First-principles data

* rhombohedral Co3Al3Si (space group R-3m, no. 166), substitutional Bi impurity at the Si site, site fraction 1/4: r²SCAN density of electronic states g(E) within roughly 0.4 eV on either side of the Fermi level 0.390 states/eV per atom, spin polarization around the Fermi energy 12.47 %, largest atomic spin magnetic moment 0.636 μB
* Sn3S4Te2 (space group C2/m): HSE06+D3(BJ) density of electronic states g(E) within roughly 0.4 eV on either side of the Fermi level 0.071 states/eV per atom
* Heusler NbCo2Al (space group Fm-3m), V substituting for Nb, 1 in 8: r²SCAN density of electronic states g(E) within roughly 0.4 eV on either side of the Fermi level 0.260 states/eV per atom, spin polarization around the Fermi energy 90.01 %, total magnetization of the cell 16 μB, largest atomic spin magnetic moment 1.184 μB
* monoclinic CaLa3Pt8 (space group Cm, no. 8): rMS-RPBEl density of electronic states g(E) within roughly 0.4 eV on either side of the Fermi level 0.529 states/eV per atom
* orthorhombic dicalcium cuprate (space group Immm, no. 71), substitutional H impurity at the O site (next to 1 Cu), 3.7% H substitution: GGA-PBEsol density of electronic states g(E) within roughly 0.4 eV on either side of the Fermi level 0.147 states/eV per atom
* tetragonal Sr2Au4AgSn3 (space group P-4m2, no. 115): HSE06 density of electronic states g(E) within roughly 0.4 eV on either side of the Fermi level 0.317 states/eV per atom
* hexagonal titanium diboride, substitutional Cl impurity at the B site, site fraction 1/16: rev-vdW-DF2 density of electronic states g(E) within roughly 0.4 eV on either side of the Fermi level 0.362 states/eV per atom
* cubic ScIrNiIn (space group F-43m, no. 216): optB88-vdW density of electronic states g(E) within roughly 0.4 eV on either side of the Fermi level 0.593 states/eV per atom
* HfCo2Al5 (space group I4/mmm), Pt substituting for Co, 1 in 8: r²SCAN+rVV10 density of electronic states g(E) within roughly 0.4 eV on either side of the Fermi level 0.378 states/eV per atom
* cubic MoIr7 (space group Fm-3m, no. 225), neutral Mo-on-Ir antisite (next to 12 Ir), cell size N_atoms = 32: SCAN density of electronic states g(E) within roughly 0.4 eV on either side of the Fermi level 0.744 states/eV per atom
* hexagonal YHf3N4 (space group P6_3/mmc, no. 194), neutral Hf vacancy (site 2 of 2), cell size N_atoms = 48: GGA-PBEsol density of electronic states g(E) within roughly 0.4 eV on either side of the Fermi level 0.247 states/eV per atom
* tetragonal PtPd4InGe (space group P4/mmm, no. 123), substitutional Ag impurity at the Pt site, site fraction 1/4: r²SCAN+rVV10 density of electronic states g(E) within roughly 0.4 eV on either side of the Fermi level 0.298 states/eV per atom
* tetragonal FePt3 (space group P4/mmm, no. 123), substitutional Ir impurity at the Fe site, site fraction 1/8: GGA-PBEsol density of electronic states g(E) within roughly 0.4 eV on either side of the Fermi level 1.026 states/eV per atom, spin polarization around the Fermi energy -4.05 %, total magnetization of the cell 4.308 μB, largest atomic spin magnetic moment 3.301 μB
* rock salt titanium(III) nitride, substitutional Re impurity at the Ti site, site fraction 1/16: vdW-DF-cx density of electronic states g(E) within roughly 0.4 eV on either side of the Fermi level 0.444 states/eV per atom
* A15 Mo3Ge (space group Pm-3n, no. 223): HSE12 density of electronic states g(E) within roughly 0.4 eV on either side of the Fermi level 0.372 states/eV per atom
* ScGe2 (space group Cmcm), Ga substituting for Ge (next to 2 Ge and 6 Sc), 1 in 36: HSE06 density of electronic states g(E) within roughly 0.4 eV on either side of the Fermi level 0.332 states/eV per atom
* orthorhombic SrCu2O3 (space group Pmmn, no. 59), substitutional H impurity at the O site (6-fold site), site fraction 1/24: r²SCAN density of electronic states g(E) within roughly 0.4 eV on either side of the Fermi level 0.308 states/eV per atom
* cubic MgIr2In (space group Fm-3m, no. 225), substitutional Cd impurity at the Mg site, site fraction 1/8: GGA-PBEsol density of electronic states g(E) within roughly 0.4 eV on either side of the Fermi level 0.368 states/eV per atom
* orthorhombic La4Te7 (space group Cmm2, no. 35): r²SCAN density of electronic states g(E) within roughly 0.4 eV on either side of the Fermi level 0.148 states/eV per atom
* cubic CaLaAuGe (space group F-43m, no. 216), neutral interstitial B atom, cell size N_atoms = 32: r²SCAN+SOC density of electronic states g(E) within roughly 0.4 eV on either side of the Fermi level 0.363 states/eV per atom
* rhombohedral PtAu8Ag6 (space group R-3, no. 148), neutral Pt-on-Au antisite (next to 5 Ag, 7 Au and 1 Pt), cell size N_atoms = 30: LDA density of electronic states g(E) within roughly 0.4 eV on either side of the Fermi level 0.295 states/eV per atom
* Ca3MgPd8 (space group R3m), Hf substituting for Ca (next to 3 Ca, 1 Mg and 12 Pd), 1 in 12: LDA density of electronic states g(E) within roughly 0.4 eV on either side of the Fermi level 0.622 states/eV per atom
* orthorhombic CuPSe (space group Pnma, no. 62): LDA density of electronic states g(E) within roughly 0.4 eV on either side of the Fermi level 0.213 states/eV per atom
* tetragonal IrPd2Zn5 (space group I4/mmm, no. 139), neutral interstitial C atom, cell size N_atoms = 32: r²SCAN+SOC density of electronic states g(E) within roughly 0.4 eV on either side of the Fermi level 0.275 states/eV per atom
* AgCu8In3 (space group Cm), neutral In vacancy (next to 3 Ag, 12 Cu and 1 In), 36-atom cell: GGA-PBEsol density of electronic states g(E) within roughly 0.4 eV on either side of the Fermi level 0.363 states/eV per atom
* orthorhombic CaMg5Cu2 (space group Immm, no. 71): GGA-PBEsol density of electronic states g(E) within roughly 0.4 eV on either side of the Fermi level 0.475 states/eV per atom, arithmetic mean of the Voigt and Reuss shear moduli 19.87 GPa, polycrystalline Young's modulus (Hill) 51.71 GPa, Poisson's ratio from the Hill-averaged bulk and shear moduli 0.301, polycrystalline longitudinal sound velocity 4.976 km s⁻¹, shear sound speed (polycrystalline) 2.654 km s⁻¹
* LaAg5 (space group F-43m): BEEF-vdW density of electronic states g(E) within roughly 0.4 eV on either side of the Fermi level 0.526 states/eV per atom
* orthorhombic TaNb2Mo5 (space group Fmmm, no. 69): GGA-PBEsol density of electronic states g(E) within roughly 0.4 eV on either side of the Fermi level 0.585 states/eV per atom
* tetragonal PtAgCu6 (space group P4/mmm, no. 123), neutral Cu vacancy (next to 4 Ag and 8 Cu), cell size N_atoms = 32: r²SCAN+SOC density of electronic states g(E) within roughly 0.4 eV on either side of the Fermi level 0.293 states/eV per atom
* AlB2-type scandium diboride (space group P6/mmm, no. 191), substitutional Mn impurity at the Sc site, site fraction 1/8: r²SCAN density of electronic states g(E) within roughly 0.4 eV on either side of the Fermi level 0.275 states/eV per atom, spin polarization around the Fermi energy -0.51 %
* 1T-niobium(IV) telluride, substitutional Zr impurity at the Nb site, site fraction 1/9: LDA density of electronic states g(E) within roughly 0.4 eV on either side of the Fermi level 0.625 states/eV per atom
* CsCl-type CoSi (space group Pm-3m): LAK density of electronic states g(E) within roughly 0.4 eV on either side of the Fermi level 0.195 states/eV per atom, spin polarization around the Fermi energy 4.26 %, largest atomic spin magnetic moment 1.031 μB